NbMo3N4 (space group #156) was studied in DFT-r2SCAN, where its DOS near EF (about ±0.4 eV) equals 0.349 states/eV per atom.
Within rev-vdW-DF2, Zn_Mg^0 (next to 2 Zn) in SrMg4Zn (space group #51) (cell size N_atoms = 24) is found to have a DOS near EF (about ±0.4 eV) of 0.501 states/eV per atom.
Within WC, v_Pt^0 in V6PtGa (space group #200) (cell size N_atoms = 32) is found to have a DOS near EF (about ±0.4 eV) of 1.298 states/eV per atom.
Ta substituting for W (site 1 of 2) in W3O8 (space group P2/c) (1 in 12) was studied in r2SCAN+D3(BJ)-ATM, where its DOS near EF (about ±0.4 eV) equals 0.372 states/eV per atom.
P substituting for S (next to 2 Mo and 1 Ta) in a sheet of TaMoS2Se2 (1 in 12) was studied in DFT-PBEsol, where its DOS near EF (about ±0.4 eV) equals 0.436 states/eV per atom.
Sb_Fe (15-fold site) in eta-Fe5Si3 (1 in every 20 substituted) was studied in DFT (LDA), where its DOS near EF (about ±0.4 eV) equals 0.973 states/eV per atom, its spin polarisation near the Fermi level equals -28.60 % and its largest single-site spin moment (m_max) equals 1.693 Bohr magnetons.
Sr_K in KNa2CrO4 (space group #121) (1 in every 4 substituted) was studied in DFT-r2SCAN, where its DOS near EF (about ±0.4 eV) equals 0.240 states/eV per atom, its spin polarisation near the Fermi level equals 100 %, its total spin moment ms of the cell equals 5 Bohr magnetons and its largest single-site spin moment (m_max) equals 1.048 Bohr magnetons.
Within DFT-r2SCAN, Ag_Au in Au2ZnGa2 (space group #194) (1 in every 12 substituted) is found to have a DOS near EF (about ±0.4 eV) of 0.345 states/eV per atom.
V3Ru5 (space group #55) was studied in DFT-r2SCAN, where its DOS near EF (about ±0.4 eV) equals 0.521 states/eV per atom.
Ni3GeSi2 (space group #11) was studied in TM, where its DOS near EF (about ±0.4 eV) equals 0.315 states/eV per atom.
Within DFT-HSE06, V_Ag^0 (site 1 of 3) in Mg3AuAg2 (space group #164) (cell size N_atoms = 36) (remark: doubtful) is found to have a DOS near EF (about ±0.4 eV) of 0.243 states/eV per atom.
Within DFT-HSE06, Li substituting for Zr in ZrS (space group P4/nmm) (12.5% Li) is found to have a DOS near EF (about ±0.4 eV) of 0.366 states/eV per atom.